When Ni$_2$Mo [P6/mmm] is calculated with GAM, the theoretical E$_{gap}$ is 0.0 eV.
When a neutral Si vacancy (site 8 of 11) in Ge4Si11C [Pm] (32-atom cell, from the pure elements) is calculated with r²SCAN, the E$_f$ is 3.0 eV.
We ran GGA-PBEsol on a GaHf$_4$GeC$_2$(11-20) slab [P-6m2] (thickness t = 8.2 Å) and found that its near-Fermi-level density of states (DOS, window half-width ≈ 0.2 eV) is 0.598 states/eV per atom.
When NiPdLaSb$_2$ [P4/nmm] is calculated with r²SCAN, the lattice parameter a is 4.607 angstrom and the lattice constant c is 10.09 angstrom.
We ran r2SCAN+rVV10 on a ruthenium-on-iron substitution in Fe$_2$TiSr$_3$O$_9$ [P-3m1] (site fraction 1/6) and found that its near-Fermi-level density of states (DOS, window half-width ≈ 0.4 eV) is 0.066 states/eV per atom, its near-E$_F$ spin polarization is 30.46 %, its total magnetic moment per cell is 24 Bohr magnetons and its largest on-site spin moment is 3.748 Bohr magnetons.
We ran HISS on InCu$_2$Au [I-4m2] and found that its near-Fermi-level density of states (DOS, window half-width ≈ 0.4 eV) is 0.225 states/eV per atom.
When a Sc$_5$AsSe$_5$(010) slab [C2/m] (thickness t = 8.1 Å) is calculated with r²SCAN, the workfunction is 3.5 eV.
We ran r²SCAN on diniobium carbide (Nb$_2$C) [P-3m1] and found that its bulk modulus K is 234 GPa.